DFT results

At the PBEsol level, ordered CuCNSe0.75S0.25 (space group R3m, rhombohedral) shows a formation enthalpy of 0.27 eV/atom. At the PBEsol level, the hafnium niobium nickel germanide HfNbNiGe2 (space group C2/m, monoclinic) shows a formation enthalpy of -0.65 eV/atom.